Calculated properties

[LAK ΔSCF on r2SCAN geometries] amorphous InGaZnO4 of low density (5.24 g/cm³), Ga atom (neighbours O at 1.85, 1.92, 1.99 and 2.00 Å; H at 1.65 Å; nearest metal In at 3.08 Å; 1.65 Å from the defect) at interstitial H (charge -1; as H on metal; nearest metals Ga at 1.6 Å, In at 2.0 Å, Ga at 2.9 Å, Ga at 3.1 Å and Ga at 3.1 Å) (remark: not checked against measurements; a learned potential made the glass; usually not the lowest form at this charge; without the cell's charged background, about 0.2 eV higher per unit of positive charge): core-level Ga 2p binding-energy shift (relative to its element's mean in the defect-free film) = -0.11 eV
[r2SCAN] WSi2 (tungsten silicide) (I4/mmm, #139), C11b, uniaxial tension along [100] superimposed on a constant 4 GPa hydrostatic pressure, remaining stresses relaxed, stress and strain zeroed at the hydrostatic state: volume change (at 1% tensile strain) = 0.6 %, volume change (at 2.5% tensile strain) = 1.6 %, volume change (at 5% tensile strain) = 3.1 %, volume change (at 7.5% tensile strain) = 4.6 %, volume change (at 10% tensile strain) = 6.2 %, volume change (at 12.5% tensile strain) = 7.6 %
[r2SCAN+rVV10 on rescaled rev-vdW-DF2 geometries] outward diffusion of N at the Si-terminated hexagonal MoSi2(10-11) surface, 1.4 N atoms/nm², from the most stable subsurface site within 2.15 Å of the surface to the most stable surface site (remark: not checked against measurements): overall barrier (without zero-point energy) = 0.16 eV
[scalar-relativistic LDA] pair of neutral Cu and Se atoms in vacuum, lowest-energy state found, zero impact parameter, as a function of c.m. collision energy (remark: not checked against measurements): distance of closest approach (at 1 eV) = 1.608 Å, distance of closest approach (at 3 eV) = 1.545 Å, distance of closest approach (at 10 eV) = 1.410 Å, distance of closest approach (at 30 eV) = 1.225 Å, distance of closest approach (at 100 eV) = 0.992 Å, distance of closest approach (at 300 eV) = 0.792 Å
[PBE0-D3(BJ)//ωB97X-D3(BJ)] gas-phase reaction MoO2Br2 + cyclo[CH2SiH2CH2SiH2] → MoO2(CH2SiH2CH2SiH2Br)Br, second reactant: a molecular model of a carbosilane ring of two Si; surface modeled: a low-k organosilicate (remark: not checked against measurements): activation enthalpy at 298 K (from separated reactants, singlet path) = 115.3 kJ/mol
[r2SCAN] NiAl (nickel monoaluminide) (Pm-3m, #221), substitutional Al on the Ni sublattice paired with a single Ni vacancy (remark: not checked against measurements): binding energy (positive if they attract) (Ni vacancy and Al on Ni's site) = 0.06 eV
[r2SCAN] oxygen-deficient antipolar Pbca Hf0.5Zr0.5O2 with cation fractions of 6.25% Y and 3.12% Ce compensated by vacancies at 1.56% of the oxygen positions, fully relaxed Zr15Hf14Y2CeO63 supercell, one special quasi-random structure (remark: not checked against measurements): computed band gap (counting any defect levels) = 2.07 eV
[r2SCAN] AlN (P63mc), ordered alloy with In on 1 of 8 Al sites, wurtzite structure, neutral Al7InN8 cell of symmetry P3m1, in shear on (10-10) along [-12-10], other stresses relaxed (remark: on a coarse k-mesh that may miss the band edges): band gap (from the highest filled to the lowest empty level, so zero if the guest adds carriers, at r2SCAN's highest stress) = 3.03 eV
[optB88-vdW//r2SCAN+rVV10] TiN (100), bare, inhibitor layer of butylsilane (bound by SiH3(nBu) → SiC4H11* + ½ H2), 1.78 nm² surface unit cell (remark: r2SCAN+rVV10 missed its lab check on layers' densities and losses): reaction energy per added molecule (from 0 to 0.6 per nm²) = -0.68 eV, reaction energy per added molecule (from 0.6 to 1.1 per nm²) = -0.88 eV, reaction energy per added molecule (from 1.1 to 1.7 per nm²) = -0.96 eV, reaction energy per added molecule (from 1.7 to 2.2 per nm²) = -0.91 eV
[r2SCAN+rVV10] isolated Mn adatom on the clean (001) surface of tetragonal β-Mo2N-type W2N (remark: this method missed its lab check on barriers; the adatom is metastable, as it's lower once it enters or rearranges the surface; the slab's magnetism may be an artefact; the surface is metastable, as it has a lower form): hopping diffusion barrier in the easiest direction = 0.551 eV
[RPBE on r2SCAN+rVV10 geometries] one Sb atom on free-standing monolayer 1H-MoS2 with a 21.8° tilt boundary of pentagons and heptagons, with Mo-Mo bonds (remark: the same calculation in r2SCAN+rVV10 missed its lab check): binding energy (at its deepest site, against the free atom, positive if bound) = 1.16 eV, energy relative to an adatom on the pristine sheet (at its deepest site) = -1.36 eV
[r2SCAN] Ga- and Nb-codoped o-ZrO2 (Pca2₁), Ga at 6.25% and Nb at 6.25% of the cation sublattice, zero stress, one Zr28Ga2Nb2O64 SQS supercell, coherent switching path through the t-phase (remark: the same calculation in r2SCAN+rVV10 missed its lab check; real films switch at far lower fields): intrinsic coercive field from the path's steepest slope (forward) = 4.4 MV/cm, intrinsic coercive field from the path's steepest slope (backward) = 5.3 MV/cm